Simulation summary

Within r²SCAN, SrZnSn2O6 (R3) is found to have a density of 6.29 g/cc and an atomization energy per atom of 4.73 eV/atom.
Within r²SCAN, hexagonal FeRh3 (P63/mmc) is found to have a density of 11.25 g/cc, an energy relative to competing phases of 20 meV per atom and a density of states at the Fermi level of 0.70 per eV per atom.